Calculated properties

Task: estimate the PBEsol result for a neutral titanium vacancy (V_Ti) in tetragonal ordered Zr0.2Ti0.8N (I4/m, no. 87) (30-atom supercell).
Answer: average DOS within approximately ±0.4 eV of the Fermi level 0.332 states/eV per atom

Q: What does PBEsol give for a neutral In vacancy (next to 4 As) in In2GaAs2Sb (P3m1) (24-atom cell, from the pure elements) (remark: doubtful: it includes the strain energy of another functional's geometry)?
A: The E_form is 3.26 eV.